DFT results

DFT-r2SCAN gives Na$_{2}$BaNI (P4/mmm) a V/N of 27 Å3/atom.
PW91 gives a two-dimensional crystal of CaSn$_{3}$O$_{4}$ a computed smallest valence-to-conduction band gap at the same k-point of 1.877 eV.
DFT-PBE gives CdNi$_{3}$O$_{4}$ (C2/m) (+0.75% shear deformation between [100] and [001]) a density of states within about 0.4 eV of the Fermi energy of 0.199 states/eV per atom and a maximum site-projected spin moment of 1.549 μ_B.
DFT-PBEsol predicts that HfNb2WN4 (Pmm2) has a longest Nb–neighbour distance in the first coordination sphere of 2.237 Å.